GGA-PBEsol gives tetragonal Ti₃VC₂N₂ (#99) a heat of formation of -1.33 eV per atom.

optB88-vdW predicts that SrZnPt2Sn (I-4m2) has a heat of formation of -0.76 eV per atom.

GGA-PBEsol predicts that orthorhombic PbLaAgSeTe₂ (#63) has a heat of formation of -0.84 eV per atom.

r²SCAN gives tetragonal Sn₅C₃Ge₂ (#119) a heat of formation of 0.64 eV per atom.

LDA gives monoclinic InGaAl₂SbAs₃ (#8) a heat of formation of -0.30 eV per atom.

r²SCAN predicts that tetragonal Sc₃MgGa₂ (#123) has a heat of formation of -0.47 eV per atom.

r²SCAN gives tetragonal MgPbP₂ (#122) a heat of formation of -0.22 eV per atom.

r²SCAN predicts that rhombohedral NbTa₂C₂ (#166) has a heat of formation of -0.74 eV per atom.

vdW-DF3-opt1 gives rhombohedral ZrV₂C₂ (#166) a heat of formation of -0.60 eV per atom.

vdW-DF-cx predicts that trigonal Pd₃AgCu₂ (#164) (remark: doubtful: it includes the strain energy of another functional's geometry) has a heat of formation of -0.05 eV per atom.

HSE gives orthorhombic CsAgO₂ (#47) a heat of formation of -0.45 eV per atom.

GGA-PBEsol predicts that AgInSn (Pmc21) has a heat of formation of -0.01 eV per atom.

WC predicts that orthorhombic Mg₂Ir₂Al (#71) (remark: doubtful: it includes the strain energy of another functional's geometry) has a heat of formation of -0.47 eV per atom.

optB88-vdW predicts that rhombohedral HgGaSSe (#160) (remark: doubtful: it includes the strain energy of another functional's geometry) has a heat of formation of -0.18 eV per atom.

HSE gives rhombohedral SrPdPt₃Ag (#160) a heat of formation of -0.52 eV per atom.

SevenNet-l3i5 (machine-learned potential) gives PdIrGe2 (Pmc21) a heat of formation of -0.40 eV per atom.

GGA-PBEsol predicts that orthorhombic KAlSeTe (#24) has a heat of formation of -0.89 eV per atom.

TM predicts that BaAl2Sn3 (P6/mmm) (remark: doubtful: it includes the strain energy of another functional's geometry) has a heat of formation of -0.19 eV per atom.

PBEsol+D3(BJ) predicts that orthorhombic Ca₂C₃ (#58) (remark: doubtful: it includes the strain energy of another functional's geometry) has a heat of formation of -0.11 eV per atom.

mBEEF predicts that trigonal HfTaPtSe₆ (#156) (remark: doubtful: it includes the strain energy of another functional's geometry) has a heat of formation of -0.80 eV per atom.

GGA-PBEsol gives hexagonal Zr₄C₂SSe (#187) a heat of formation of -1.41 eV per atom.

LDA gives Al5P3As2 (Imm2) a heat of formation of -0.55 eV per atom.

SCAN+rVV10 predicts that monoclinic MgTiO₃ (#12) (remark: doubtful: it includes the strain energy of another functional's geometry) has a heat of formation of -3.28 eV per atom. Experimentally, MgTiO3 (geikielite, rhombohedral, R-3) has a formation enthalpy of -1573 kJ/mol, or -3.2601 eV/atom (298 K).

HSE predicts that monoclinic AlNbO₄ (remark: doubtful: it includes the strain energy of another functional's geometry) has a heat of formation of -3.01 eV per atom.